Formula; Space group; Theory; Result
monoclinic Mg2Pb3GeSn2Se8; C2/m; r2SCAN meta-GGA; energy of formation -0.67 eV per atom
cubic BaRhSi; P213; PET-OMat-S (machine-learned potential); lowest optical phonon at the zone centre (negative if imaginary) 57.55 cm⁻¹